Computed values

Sn3InMg4 in Pmmm, orthorhombic; DFT-r2SCAN; modulus of rigidity 13.2 GPa; tensile modulus 36.4 GPa; Poisson ratio 0.38; density 5.07 g/cm³; K 49.9 GPa; A^U 1.5
Al8Cu4Pr in I4/mmm, tetragonal; DFT-r2SCAN; modulus of rigidity 72.0 GPa; tensile modulus 177 GPa; Poisson ratio 0.23; density 5.09 g/cm³; K 111 GPa; A^U 0.01
MoTa2Ti6 in P-3, trigonal; DFT-r2SCAN; modulus of rigidity 48.2 GPa; tensile modulus 130 GPa; Poisson ratio 0.35; density 8.02 g/cm³; K 143 GPa; A^U 0.80
Ga5Ru6Ti in Cmmm, orthorhombic; DFT-r2SCAN; modulus of rigidity 106 GPa; tensile modulus 275 GPa; Poisson ratio 0.30; density 10.2 g/cm³; K 228 GPa; A^U 0.12
MnSO4 in Pmn21; r2SCAN+U; modulus of rigidity 35.4 GPa; tensile modulus 91.3 GPa; Poisson ratio 0.29; density 3.61 g/cm³; K 70.9 GPa; A^U 0.20; vs observed: MnSO4 (α, Cmcm): density 3.46 g/cm³ (X-ray density, from lattice constants)
Cu3TiO4 in P21/c; r2SCAN+U; modulus of rigidity 40.9 GPa; tensile modulus 112 GPa; Poisson ratio 0.37; density 5.51 g/cm³; K 130 GPa; A^U 2.4
CaCoRuSi2 in I-4m2; DFT-r2SCAN; modulus of rigidity 76.0 GPa; tensile modulus 189 GPa; Poisson ratio 0.24; density 5.35 g/cm³; K 119 GPa; A^U 0.32
CrScBi2O6 in P2_1/c, monoclinic; r2SCAN+U; modulus of rigidity 79.9 GPa; tensile modulus 208 GPa; Poisson ratio 0.30; density 8.22 g/cm³; K 178 GPa; A^U 0.12
CoScSb in F-43m, cubic; DFT-r2SCAN; modulus of rigidity 61.0 GPa; tensile modulus 150 GPa; Poisson ratio 0.23; density 6.60 g/cm³; K 93.8 GPa; A^U 0.02
CrF3·9H2O in R3, rhombohedral; r2SCAN+U+rVV10; modulus of rigidity 5.4 GPa; tensile modulus 15.3 GPa; Poisson ratio 0.43; density 1.69 g/cm³; K 33.1 GPa; A^U 2.1
Ca2SrS3 in P-3m1, trigonal; DFT-r2SCAN; modulus of rigidity 39.8 GPa; tensile modulus 97.1 GPa; Poisson ratio 0.22; density 2.98 g/cm³; K 58.0 GPa; A^U 0.29
BaAg2SnTe3S in P1; r2SCAN+rVV10; modulus of rigidity 11.0 GPa; tensile modulus 29.5 GPa; Poisson ratio 0.34; density 5.87 g/cm³; K 29.8 GPa; A^U 3.7